Calculations on TiO₂:Ga,Ta (rutile, 1 Ga_Ti + 1 Ta_Ti in 16 f.u.) (lowest arrangement found, stress-free, space group Fmmm, the ideal rutile cell's axes a ≤ b) with DFT-LDA (remark: not checked against measurements) yield a lattice constant a of 4.560 Å, a lattice constant b of 4.560 Å, a lattice constant c of 2.929 Å, a volume per formula unit of 30.46 Å³ and a largest deviation of a cell angle from 90° of 0.1 degrees.

With DFT (PBEsol), we obtain for Cu₃Sn (P6₃/mmc) a lattice constant a of 5.4878 Å and a lattice constant c of 4.2437 Å.

With DFT-LDA, we obtain for wurtzite GaN alloyed with Er at 8.33% of the cation sites (zero pressure, one Ga₄₄Er₄N₄₈ SQS) (remark: not checked against measurements) a lattice constant a of 3.202 Å and a lattice constant c of 5.172 Å.

Calculations on wurtzite AlN with Mg on 4.17% of the cation sites and V on 2.08% of the cation sites (stress-free, one quasi-random Al45Mg2VN48 cell) with DFT (PBEsol) (remark: not checked against measurements) yield a lattice constant a of 3.126 Å and a lattice constant c of 4.989 Å.

Calculations on rutile-type TiO₂ with 2 substitutional Sc on the Ti sublattice and 1 vacancy on the O sublattice per 8-formula-unit cell ((101) film strained to lattice-match RuO₂, minimum-energy configuration among those sampled, P1 space group, ideal rutile coordinate system) with r2SCAN+rVV10 (remark: not checked against measurements) yield a lattice constant a of 4.617 Å, a lattice constant b of 4.469 Å, a lattice constant c of 3.080 Å, a volume per formula unit of 31.69 Å³ and a largest deviation of a cell angle from 90° of 3.3 degrees.

With r2SCAN+rVV10, we obtain for cubic zinc-blende GaN with 4.17% of the cations substituted by Ca and 4.17% by Zr (zero pressure, one Ga₄₄Ca₂Zr₂N₄₈ SQS) (remark: not checked against measurements) a lattice constant a of 4.540 Å.